First-principles data

## MgO (Fm-3m, cubic), Al_Mg-V_Mg pair, charge +1, spin 1, about C2v symmetry, nucleus: Mg with 6 O at 2.04 to 2.15 Å, 2.15 Å from the atom with the most spin, mean of 4 alike
HSE06 results
remark: the isotropic part lacks core polarization
smallest-magnitude principal value of the ²⁵Mg hyperfine tensor: 0.93 MHz
principal value of A(²⁵Mg) with the second-largest magnitude: 1.23 MHz
²⁵Mg principal hyperfine coupling constant of largest magnitude: 1.29 MHz

## c-In2O3, Mg_In-N_O pair, charge +1, spin 1/2, on the In site with 6 O at a mean 2.19 Å, about C1 symmetry, nucleus: Mg with 5 O at 2.02 to 2.12 Å and 1 N at 2.34 Å, part of the defect, 2.34 Å from the atom with the most spin
HSE06 results
remark: the isotropic part lacks core polarization
smallest-magnitude principal value of the ²⁵Mg hyperfine tensor: 4.23 MHz
principal value of A(²⁵Mg) with the second-largest magnitude: 4.99 MHz
²⁵Mg principal hyperfine coupling constant of largest magnitude: 5.31 MHz

## h-BN (P63/mmc), C on B's site next to Mg on B's site, at the measured lattice, charge +1, spin 1/2, about C1 symmetry, nucleus: Mg with 4 N at 1.94 to 2.14 Å, part of the defect, 1.97 Å from the atom with the most spin
HSE06 results
remark: the isotropic part lacks core polarization
smallest-magnitude principal value of the ²⁵Mg hyperfine tensor: 7.03 MHz
principal value of A(²⁵Mg) with the second-largest magnitude: 9.07 MHz
²⁵Mg principal hyperfine coupling constant of largest magnitude: 9.53 MHz